DFT results

Calculations on the O_C–B_C complex in C (Fd3̄m) (charge 0, spin 1/2, about Cs symmetry, nucleus: C with 4 C at 1.48 to 1.55 Å, 1.48 Å from the atom with the most spin) with HSE06 yield a ¹³C isotropic hyperfine parameter a_iso of -28.1 MHz, a b(¹³C) (where A∥ = a + 2b) of 1.08 MHz, a N↑ − N↓ in the atom's Voronoi cell of -0.004 electrons, a s-projected spin magnetization within the atom's PAW sphere of -0.004 electrons and an integrated p spin density inside the atomic PAW sphere of -0.018 electrons. With ωB97M-V//ωB97X-D3(BJ), we obtain for the reactant complex of the gas-phase insertion ScCp2Cl + SiCl2 → Sc(SiCl3)Cp2 (singlet) (remark: not checked against measurements) a ΔH(298 K) relative to separated reactants of -113.6 kJ mol⁻¹. Calculations on SiHI2 adsorbed on Si-terminated MnP-type RhSi(011) (axes b < a < c) precovered with 4.4 PF3 per nm² (1.58 nm² cell) with rev-vdW-DF2 (remark: this method missed its lab check on clean surfaces; an adsorbed state may be short-lived) yield a ΔE_ads relative to the clean surface (positive = weaker adsorption) of 1.65 eV. Calculations on the S_As–O_As complex in zinc-blende GaAs (charge +1, spin 1/2, about Cs symmetry, nucleus: As with 4 Ga at 2.43 to 2.46 Å, 6.19 Å from the atom with the most spin) with r2SCAN on HSE06 geometries (remark: this charge is never the stable one; the isotropic part lacks core polarization; in a test radical the isotropic part was over 25% off the all-electron value) yield an A_iso(⁷⁵As) of 17.4 MHz and a ⁷⁵As anisotropic hyperfine constant b (A∥ = a + 2b) of 4.82 MHz. Calculations on Si3H8 adsorbed on Si-terminated CoSi2(111) precovered with 1.8 PF3 per nm² (1.12 nm² cell) with rev-vdW-DF2 yield a q_Bader(ads) of -0.03 e, a ΔWF on adsorption of -0.07 eV and a highest-frequency harmonic mode of the adsorbate of 2162 cm⁻¹. Calculations on a Cu atom (in CuH3N2; bonded to N, and to O of the surface) of the adsorbed product of the step O-Cu(hfac)* + N2H4 → O-Cu(NHNH2)* + Hhfac (earlier: Cu(hfac)2 binds at O-H and loses hfac as Hhfac) on α-cristobalite SiO₂(101) slab with single (Q3) silanols at a coverage of 4.9 nm⁻² (coverage 0.61 per nm²) with HSE06 ΔSCF on r2SCAN+rVV10 geometries (remark: not checked against measurements; the product may have lower forms; less sure for a transition metal in a compound) yield a core-level Cu 2p3/2 binding-energy shift (relative to Cu bonded to 2 O and 2 C in gaseous Cu(hfac)(vtms)) of -0.45 eV. With r2SCAN+rVV10, we obtain for a bilayer of α-In2Se3-type Al2Te3 (fourfold side down) on α-In2Se3-type Al2Te3 (fourfold side up) with its upper layer shifted 5/12 of the cell's long diagonal from AcBbA AbBcA stacking (sites lettered from the bottom, anions in capitals, AcBbA BcCaB is at 1/3) (remark: not checked against measurements) a stacking energy relative to AcBbA BcCaB of 9.29 meV per unit cell, a vertical separation between the closest atomic planes of neighboring layers of 3.655 Å and an electrostatic potential difference (vacuum above minus vacuum below) of -8.1 mV. With ωB97M-V/SMD//B3LYP-D4, we obtain for the third transition state in the aqueous oxidation of the Ge-Si bond of GeH(OH)2-SiH3 (a cluster model of SiGe) by H2O2 with HCl (3 further explicit waters, etchant at 1 mol/L, its parts already together, multistep oxidation; at this point: 3 H transfers) a net atomic charge of the germanium centre from intrinsic atomic orbitals of 0.51 e and a leaving-silicon IAO charge of 1.02 e. With r2SCAN, we obtain for zirconium diffusing by the vacancy mechanism in Ta₂N (P3̄1m) (on Ta's site, paired with a vacancy of Ta) a Bader charge on Zr at the saddle point of 1.32 e, a transition-state zirconium magnetic moment of 0 Bohr magnetons, a relaxation volume at the saddle point of 1.5 Å3, a minimum Zr-N distance at the transition state of 2.18 Å and a minimum Zr-Ta distance at the transition state of 2.61 Å. With r2SCAN + defect scattering theory, we obtain for an Oᵢ center in Al₃Pd₂ (P3̄m1) (having pushed one Pd off its site) (remark: not checked against measurements; less reliable, as a host atom has left its site) a Tr(Δρ0)/(3c) (c → 0) of 28.6 μΩ cm per at.%, a dilute-limit defect resistivity per at.% for current along a of 24.8 μΩ cm per at.% and a Δρ0,c per at.% in the dilute limit of 36.1 μΩ cm per at.%. With r2SCAN+rVV10, we obtain for a bilayer of boron phosphide on WSSe (S-W-Se from the bottom) in AbA Ca stacking (sites lettered from the bottom, anions in capitals, strained to a common lattice) (remark: not checked against measurements) an energy referenced to the AbA Bc stacking configuration of 39.58 meV per unit cell, a vertical separation between the closest atomic planes of neighboring layers of 3.747 Å, an electrostatic potential difference (vacuum above minus vacuum below) of 805.2 mV, an ω_LBM (rigid layers) of 48.1 cm⁻¹ and a 2D electron density lost by the bottom layer to the top layer of -3.81 ×10¹² cm⁻². With LAK on r2SCAN geometries, we obtain for an In atom (neighbours O at 2.03, 2.12, 2.18, 2.24 and 2.26 Å; nearest metal In at 3.08 Å; 3.99 Å from the defect) at an O vacancy (charge +2; the missing O was bonded to 3 In and 1 Zn; nearest metals Zn at 2.1 Å, In at 2.4 Å, In at 2.5 Å, In at 3.0 Å and Zn at 3.7 Å) in amorphous In-Zn oxide (In:Zn = 2:1) (remark: such values missed their lab check, which had only other elements; a learned potential made the glass; includes a lasting rearrangement of the glass) a quadrupole coupling constant C_Q of ¹¹⁵In of 346 MHz and a quadrupole asymmetry parameter η of 0.44. With HSE06 on r2SCAN geometries, we obtain for a Ga atom (bonded to 4 O; 3.89 Å from the defect) at an O vacancy holding one H (charge +1; as H on metal; the missing O was bonded to 2 In and 1 Ga; nearest metals Ga at 1.9 Å, In at 1.9 Å, In at 2.5 Å, Ga at 2.9 Å and Zn at 3.0 Å) in amorphous indium gallium zinc oxide with an atomic ratio of In:Ga:Zn = 2:3:1 (remark: such values missed their lab check; a learned potential made the glass) a ⁷¹Ga quadrupolar coupling constant C_Q of -10.8 MHz. With r2SCAN on HSE06 geometries, we obtain for a Nᵢ center in bixbyite In₂O₃ (Ia3̄) (charge +2, spin 1/2, about C1 symmetry) a summed spin population Σρ(In) of 0.02 electrons, a summed spin population Σρ(N) of 0.63 electrons and a summed spin population Σρ(O) of 0.35 electrons. With RPBE//rev-vdW-DF2, we obtain for HMe-amd adsorbed on Ni/Si-terminated NiSi(010) (axes b < a < c) (HMe-amd: N,N'-dimethylacetamidine) (remark: the same calculation in rev-vdW-DF2 missed its lab check) an adsorption energy ΔE_ads (exothermic negative) of -0.75 eV and a formation energy referenced to gas-phase CH₄, NH₃ and H₂ of 4.57 eV. With r2SCAN on r2SCAN+rVV10 geometries, we obtain for a free-standing (111) film of 6 cation layers cut from monoclinic (P21/c) ZrO2 (bare, doped with 2 N for O and 1 O vacancy per 49 Å² cell, dopants in the second cation layer) (remark: not checked against measurements; includes a lasting rearrangement of the host; includes a move of the O vacancy to the surface) a solution energy with NH₃ consumed and H₂O released of 2.802 eV per N and a ΔE_vac(doped) − ΔE_vac(undoped) with ΔE_vac taken as dopant-side face minus far face of -0.68 eV. With r2SCAN+rVV10, we obtain for a surface O atom (bonded to Ir, and to Mo of the adsorbate; 0.8 Å above the adsorbate-free surface's top heavy atom) beside intact adsorbed MoCl5 on Ir(111) with one fcc-bound O atom per four top-layer Ir atoms (2×2 periodicity) (coverage 0.98 per nm²) (remark: may be in another magnetic state; at best metastable, as a reacted form is lower; a bond of the surface opens) an internuclear distance of the oxygen-iridium bond of 1.97 Å and an O–Mo(ads) bond length of 1.76 Å. Calculations on a Ga_Ge center in rutile GeO₂ (P4₂/mnm) (charge 0, spin 1/2, about Cs symmetry, nucleus: O with 3 Ge at 1.89 to 1.90 Å, 2.64 Å from the atom with the most spin, mean of 2 alike) with r2SCAN on HSE06 geometries (remark: in a test radical the isotropic part was over 25% off the all-electron value) yield a ¹⁷O hyperfine coupling (Axx + Ayy + Azz)/3 of -4.24 MHz and a ¹⁷O dipolar hyperfine coupling T (A∥ = a_iso + 2T) of -6.58 MHz. With r2SCAN+rVV10//rev-vdW-DF2, we obtain for the reaction Mo(PF3)4* → Mo(PF3)3* + PF3* on Mo/Si-terminated tetragonal MoSi2(110) (remark: the same calculation in rev-vdW-DF2 missed its lab check; an earlier saddle may be higher; no saddle was found on the path) an energy of the highest point on the proposed path relative to the adsorbed reactant of 0.37 eV. Calculations on the P_N–Mn_Ga complex in hexagonal GaN (charge 0, spin 2, about C3v symmetry, nucleus: Ga with 4 N at 1.93 to 1.98 Å, 2.86 Å from the atom with the most spin, mean of 3 alike) with HSE06 (remark: the isotropic part lacks core polarization) yield an isotropic hf interaction constant a of ⁶⁹Ga of 6.02 MHz and a ⁶⁹Ga anisotropic hyperfine parameter b (A∥ = a + 2b) of 0.68 MHz. Calculations on the wet chemical oxidation of the Si-Ge bond in SiGe (cluster model Si(OH)₂F-GeH₃) by HO₂⁻ in water (3 further explicit waters, etchant at 1 mol/L, multistep oxidation) with ωB97M-V/C-PCM//B3LYP-D4 (remark: this method missed its lab check; the vibrations don't confirm a saddle; ωB97M-V's barriers for Ge and SiGe are far above those from measured etch rates) yield a largest free energy barrier at 25 °C measured from the reactants or any preceding minimum of 34.1 kJ mol⁻¹ and a log10 of the pseudo-first-order Eyring rate constant per bond in s⁻¹ at 25 °C and 1 mol/L etchant of 6.8. Calculations on gaseous CrO2(OH)(OiPr) (name: hydroxo(isopropoxo)dioxochromium) with ωB97X-D3(BJ) yield a zero-point vibrational energy of 3.283 eV. With harmonic transition-state theory on r2SCAN+rVV10//rev-vdW-DF2, we obtain for the dissociation of adsorbed TaBr₅ into adsorbed TaBr₄ and Br on the Cl-covered, Si-terminated TaSi₂(101̄2) surface (7.9 Cl nm⁻²) (1.53 nm² cell) (remark: the same calculation in rev-vdW-DF2 missed its lab check on clean surfaces' barriers; the surface itself rearranges; counts from the reactant's rearranged layer; the top may be too high, as its layer is in a higher form than the reactant's; may include a further rebuilding of the surface; may be too fast, as any rise to the separated fragments isn't counted) a log10(reaction probability per collision from the gas) at 300 °C, site blocking by the layer ignored of -11.7. With HSE06 on r2SCAN+rVV10 geometries, we obtain for vacancy-compensated Ba-doped Pca2₁ Hf₀.₅Zr₀.₅O₂, Ba on 3.12% of cation sites and vacancies on 1.56% of O sites (clamped to the polar phase's (111) plane at -1% biaxial strain, in its own lowest orientation, one quasi-random Zr16Hf15BaO63 cell) (remark: not checked against measurements) a relative energy with respect to the ferroelectric Pca2_1 film of 0.0 meV per formula unit. Calculations on atomic C adsorbed on Al/Co-terminated CoAl(110) precovered with 6.6 AlCl per nm² (0.91 nm² cell) with RPBE//rev-vdW-DF2 (remark: the same calculation in rev-vdW-DF2 missed its lab check on clean surfaces) yield an E_form using CH₄ gas and H₂ gas as references of 2.25 eV and a ΔE_ads relative to the clean surface (positive = weaker adsorption) of 0.30 eV. Calculations on Al-site Fe at the 90° As-core Shockley partial in AlAs (F4̄3m) (Burgers vector 1/6⟨112⟩, line along ⟨110⟩, glide plane (111), core structure: glide set, with the double-period reconstruction, one defect per 16.1 Å of line) with HSE06 on r2SCAN geometries (remark: the same calculation in r2SCAN missed its lab check in Si) yield a defect–dislocation interaction energy at defect charge q = 0, with attraction counted as positive of 0.01 eV. Calculations on a Si dangling bond (backed by two O and one Si) with added Br near the interface of SiO2 on Si(001) (model 2) (0.9 Å into the amorphous SiO2 from interface 1) with HSE06 (remark: one site in one model; a nearby site is lower; a lower state of another sort isn't counted; the site was built around H, so may be tight; a lower structure may be missing; its depth differs with its charge; not checked against measurements) yield a dissociation energy for release of a free Br atom, defect charge q = 0 in both initial and final states of 3.55 eV. Calculations on the Fᵢ–Sn_Ge complex in zinc-blende SiGe (an ordered alloy, charge -1, C3v symmetry, local vibrational mode: the 3rd highest of 3, 2-fold degenerate, in a phonon gap) with PBEsol at r2SCAN's lattice (remark: its lab check passed, but had no case like this; may depend on the cell's size and k-points) yield a mode frequency (harmonic) of 248 cm⁻¹. Calculations on the reaction 5 HfSi(s) + Si2Cl6(g) → 7/2 HfSi2(s) + 3/2 HfCl4(g) with rev-vdW-DF2 (remark: this method missed its lab check, putting depositions too far uphill) yield a reaction energy without zero-point or thermal corrections of -1.90 eV, a thermodynamic driving force as ΔG of reaction at 200 °C, each gas at 1 bar of -2.44 eV, a thermodynamic driving force as ΔG of reaction at 300 °C, each gas at 1 bar of -2.53 eV and a thermodynamic driving force as ΔG of reaction at 400 °C, each gas at 1 bar of -2.63 eV. Calculations on the complex formed by vanadium at an interstitial site and gold at a substitutional site in diamond cubic Si (Fd3̄m) (charge -1, spin 3/2, about C3v symmetry, nucleus: Si with 4 Si at 2.32 to 2.36 Å, 4.81 Å from the atom with the most spin, mean of 3 alike) with HSE06 (remark: sensitive to the k-mesh) yield a N↑ − N↓ in the atom's Voronoi cell of 0.019 electrons, a s-projected spin magnetization within the atom's PAW sphere of 0.005 electrons, an integrated p spin density inside the atomic PAW sphere of 0.001 electrons and an integrated d spin density inside the atomic PAW sphere of 0.002 electrons. Calculations on an α-In₂Se₃-type monolayer of Ga₂SSe₂ (Se-Ga-S-Ga-Se from the bottom) (in a form that is polar, but stacked as AbBaC, on the polar form's lattice) with r2SCAN+rVV10 (remark: not checked against measurements) yield an energy relative to the polar phase of 12.23 meV per 5-atom cell. With r2SCAN, we obtain for an O atom (bonded to 1 Ga and 2 Zn; 3.66 Å from the defect) at an O vacancy (charge +2; the missing O was bonded to 1 Ga and 3 Zn; nearest metals Ga at 2.1 Å, Zn at 2.2 Å, Zn at 2.3 Å, Zn at 2.4 Å and Zn at 3.7 Å) in a-GaZnO (Ga:Zn = 1:1) (remark: not checked against measurements; a learned potential made the glass; without the cell's charged background, about 0.2 eV higher per unit of positive charge; with the core hole its sign may differ) an initial-state O 1s core-level shift (CLS) from the mean O binding energy in the defect-free film of 0.03 eV and an initial-state O 1s core-level binding energy shift relative to the same atom in the defect-free structure of 0.13 eV.